First-principles data

Compound; Space group; Method; Remark; ΔE (vs. P6222 phase) [meV/atom]
stishovite (SiO2); -; MACE-MPA-0 (machine-learned potential); -; 193.6
tetragonal GeO2; -; DFT-r2SCAN; doubtful: it includes the strain energy of another functional's geometry; -169.5
rutile SnO2; -; PBE+D3(BJ); doubtful: it includes the strain energy of another functional's geometry; -489.4
MoSi2; Fm-3m; rSCAN; doubtful: it includes the strain energy of another functional's geometry; 826.5